We ran DFT (PBE) on orthorhombic HfRb₂Te₃ (#36) and found that its net magnetic moment μ is 0.00 μB/atom.
When Zr2Ti2SbAs (I4mm) is calculated with PBEsol, harmonic, the lowest non-acoustic phonon frequency at Γ using the PBEsol functional (negative values denote imaginary modes) is 101 cm^-1, the highest Γ-point phonon frequency without LO-TO splitting (PBEsol) is 326 cm^-1, the PBEsol-calculated frequency of the lowest-lying cell-doubling phonon (negative for an unstable mode) is 50 cm^-1, the most negative imaginary-mode wavenumber calculated with the PBEsol functional (0 if none) is 0 cm^-1, the maximum phonon frequency (PBEsol) is 329 cm^-1 and the PBEsol mean phonon frequency ⟨ω⟩ is 189 cm^-1.
We ran DFT (r2SCAN) on Rb17Gd5O16 (Cm) and found that its formation energy per atom is -2.00 eV atom⁻¹.
When Cu2IO6 (C2/c) is calculated with r2SCAN+rVV10, the formation energy per atom is -0.45 eV atom⁻¹.